DFT results

Crystal	System	Functional	Remark	ΔE‡ (from the adsorbed state) [eV]	Apparent barrier referenced to separated reactants [eV]	Energy barrier of the reverse surface reaction, from adsorbed products [eV]	Overall barrier height, largest energy difference between any state and a later, higher one, counting desorption [eV]
otherwise clean GaAs(001)-β2(2×4) surface	reaction H2(g) + CH3* → H* + CH4(g) (exchange with a surface group; the molecule's H atom bonds to the surface group's C atom, and the rest of the molecule stays on the surface) at a surface Ga atom at the trench's edge, a neighbouring As bears H, 2.55 nm² cell	HSE06-D3(BJ)//r2SCAN+rVV10	not checked against measurements	2.29	2.17	2.70	2.29